Calculated properties

Q: What does DFT-r2SCAN give for S substituting for Si at the coincidence interface of C54 TiSi2(001) with N-terminated TiN(111) (one solute atom per 1.38 nm², matched at 7:19 surface cells, rotated by 4.2°, TiN strained by -3.1% and -3.6%, with a the shortest axis and c the longest) (remark: not checked against measurements; an idealized interface, with no sites tried inside the TiN)?
A: The energy of the solute at its most stable segregation site minus that on a substitutional site in bulk TiSi₂ is -0.70 eV.